First-principles data

Q: What does MS-PBEl give for trigonal In3AsSb2 in P-3m1, #164 (P-3m1 ordered phase, 17% dissimilar pairs) (remark: doubtful: it includes the strain energy of another functional's geometry)?
A: The E_rel (reference: P-3m1 ordering, 33% unlike pairs) is 0.767 meV/atom.